DFT results

LC-ωPBE-D3(BJ)/SMD//B3LYP-D4 with no outer waters predicts that the aqueous conversion of [WO(C2H3O2)(OH)2(H2O)2] (distorted octahedral, doublet, ligand bound by 1 carboxyl O) to [WO(C2H4O2)(OH)3] (trigonal bipyramidal, doublet, ligand bound by 1 carboxyl O, protonated at carboxyl O) (balanced by liquid water; ligand, in any protonation state: acetate) (remark: not checked against measurements) has a standard Gibbs energy change at 25 °C of 8.9 kJ/mol.